1. short-circuited W(110)/Pca2_1-Hf0.5Zr0.5O2(001)/W(110) heterostructure, 8 cation layers thick, ordered alloy, bcc W strained to match the film, abrupt interfaces, single domain, polarization relative to cubic fluorite, 1/2 extra O per outermost cation at the top interface, P pointing away from that interface: r2SCAN+rVV10 (remark: the same calculation in HSE06 missed its lab check) n-type SBH (polarization away from the interface) 1.71 eV, Φ_n (P pointing toward the interface) 1.90 eV, Φ_p (P pointing away from the interface) 2.89 eV, E_F − E_V at the interface that the polarisation points towards 2.70 eV
2. gas-phase dissociation Ru(dmae) → Ru + dmae, dmae: 2-dimethylaminoethoxo: ωB97M-V//ωB97X-D3(BJ) (remark: not checked against measurements; a ground state's spin is unsure; an atom's spin-orbit lowering may be too small) dissociation energy at 0 K 3.39 eV
3. the reaction Ta(CH3O)N* → Ta(CH3O)* + N* on N-terminated ε-TaN(10-11): RPBE//rev-vdW-DF2 (remark: the saddle has no imaginary mode on a rigid slab) forward barrier E_a,fwd, referenced to the adsorbed reactant 1.27 eV
4. dissociation of AsH2(OH)⁻ into AsH(OH) and H⁻ in the gas phase: ωB97M-V//ωB97X-D3(BJ) (remark: not checked against measurements; more diffuse functions might bind the anion more; the ion is at best metastable) dissociation energy D_0 1.70 eV
5. sinoite (disilicon dinitride oxide), boron substituting for oxygen (B(O)): DD-RSH-CAM zero-phonon energy for electron capture at a centre of charge +1 4.61 eV, Franck–Condon relaxation energy on electron trapping by the +1 charge state 1.72 eV, mean phonon energy E_ph for capture of an electron by the +1 charge state 79 meV, classical energy barrier to non-radiative electron capture by the defect in charge state +1 1.20 eV, emission peak energy for radiative electron capture in charge state +1 2.88 eV, photoluminescence linewidth at 300 K for recombination of a conduction-band electron with the defect in charge state +1 0.91 eV
6. surface reaction C2(ad) → 2 C(ad) on the (Ni,Si)-terminated NiSi(111) slab: harmonic transition-state theory on RPBE//rev-vdW-DF2 (remark: the surface itself rearranges) log10(k_rev/s⁻¹) at 300 °C, per site at unit coverages -1.2
7. the reaction PH2* → PH* + H* on Co/Si-terminated CoSi(100): rev-vdW-DF2 (remark: not checked against measurements) reaction energy relative to isolated adsorbed species, without coadsorbate interactions -0.12 eV
8. amorphous InGaZnO4 of low density (5.24 g/cm³), In atom (bonded to 6 O; 3.33 Å from the defect) at an O vacancy holding one H (charge -1; as H on metal; the missing O was bonded to 2 Ga and 1 Zn; nearest metals Zn at 1.5 Å, Ga at 1.7 Å, Ga at 2.1 Å, In at 3.3 Å and In at 3.8 Å): r²SCAN (remark: such values missed their lab check, which had only other elements; a learned potential made the glass; metals trap two of the electrons, and in HSE06 such forms are almost never as stable as charge +1) nuclear quadrupole interaction constant C_Q(¹¹⁵In) -278 MHz, asymmetry η_Q of the quadrupole coupling tensor 0.44